Task: estimate the LDA result for tetragonal ordered GaP<sub>0.4</sub>As<sub>0.4</sub>Sb<sub>0.2</sub> in I-4m2, No. 119.
Answer: energy of formation -0.28 eV per atom

Q: What does PBEsol give for GaScO3 in R-3?
A: The energy of formation is -2.75 eV per atom.

Q: What does PBEsol give for Sr2CrReO6 in Fm-3m (remark: doubtful)?
A: The energy of formation is -2.33 eV per atom.

Q: What does PBE give for cubic monostrontium ruthenate in Pm-3m, No. 221 (remark: doubtful: it includes the strain energy of another functional's geometry)?
A: The energy of formation is -1.76 eV per atom.